At the ωB97M-V with measured sublimation enthalpies level, the reaction MoHCp(CO)3(g) → Mo(s) + 1/2 C2H4(g) + 2 C2H2(g) + 3 CO(g) (remark: this method missed its lab check) shows a reaction enthalpy at 298 K of 4.80 eV.
At the ωB97M-V//ωB97X-D3(BJ) level, the reaction P(CF3)(g) + e⁻ → P⁺(g) + CF3(g) + 2e⁻ (remark: not checked against measurements) shows a thermochemical threshold energy at 0 K of 12.98 eV.
At the r2SCAN+rVV10 level, a full inhibitor layer of bis(dimethylamino)dimethylsilane (bound by SiMe2(NMe2)2 → SiC6H17N2* + ½ H2) on clean Pt(111) (grafting density 1.2 molecules/nm², 1.67 nm² simulation cell) (remark: another form might fill its gaps) shows a mean length of the C-Pt bonds to the surface of 2.06 Å, a mean length of the N-Pt bonds to the surface of 2.22 Å, a mean Bader charge of a molecule's largest adsorbed fragment of 0.19 e and a change in the cell's dipole moment from the uninhibited surface (positive if its positive end points outward) of 2.27 e Å.
According to harmonic transition-state theory on RPBE//rev-vdW-DF2, the reaction Ru(CH3C(CH2)CH3)Cl(CO)3* → RuCl(CO)3* + CH3C(CH2)CH3* on Al-terminated RuAl(100) (remark: only an estimate, as no saddle converged) has a log10 of the forward rate constant in s⁻¹ (200 °C) of 13.0, a log10 of the forward rate constant in s⁻¹ (300 °C) of 13.1, a log10 of the forward rate constant in s⁻¹ (400 °C) of 13.1 and a log10 of the backward rate constant in s⁻¹ (300 °C, per site at unit coverages) of 7.1.
According to RPBE//r2SCAN+rVV10, F-adsorbed Si(100) (θ = 3.4 F/nm², clean starting surface: p(2×2), buckled dimers) (1.18 nm² supercell) (remark: r2SCAN+rVV10 missed its lab check on level shifts) has a shift of the vacuum level from the unmodified surface (against the potential deep in the slab) of 0.59 eV.
At the HSE06 on r2SCAN geometries level, an O atom (neighbours Zn at 1.97 Å (which has 4 O), Zn at 2.01 Å (3 O), Zn at 2.03 Å (4 O), In at 2.17 Å (6 O); 3.1 Å from the defect) at an O vacancy (charge 0; the missing O was bonded to 1 Ga and 2 Zn; nearest metals Ga at 1.5 Å, Zn at 1.6 Å, Zn at 2.0 Å, Zn at 3.5 Å and Zn at 3.6 Å) in a-InGaZnO (In:Ga:Zn = 1:1:2) (remark: such values missed their lab check; a learned potential made the glass) shows a quadrupole coupling C_Q of ¹⁷O of 1.64 MHz and a field-gradient asymmetry η of 0.88.
At the RPBE//rev-vdW-DF2 level, HCl on Al/Ni-terminated NiAl(110) with 8.5 preadsorbed O atoms/nm² (supercell area of 0.94 nm²) (remark: the same calculation in rev-vdW-DF2 missed its lab check on clean surfaces) shows an adsorption energy (negative if bound) of 0.10 eV and a change in adsorption energy from the clean surface (positive if weaker) of 0.10 eV.
At the transition-state theory on HSE06-D3(BJ)//r2SCAN+rVV10 level, the reaction O-[C3H9Si]* + Hf(OtBu)4 → O-Hf(OtBu)3* + [C3H9Si]OtBu (Hf(OtBu)4 = tetrakis(tert-butoxo)hafnium) at a full inhibitor layer of (dimethylamino)trimethylsilane (bound by SiMe3(NMe2) + H* → SiC3H9* + C2H7N; 2.5 per nm²), less one molecule per cell, on a-HfO2 (6.7 OH/nm²) (1.19 nm² periodic slab, gas held at 10 Pa) (remark: not checked against measurements; an unconfirmed saddle; crowded by its periodic images; one patch of a glass that a learned potential made; with estimated vibrations) shows a log10 of the rate constant of the reaction from the adsorbed state in s⁻¹ (250 °C) of -11.4.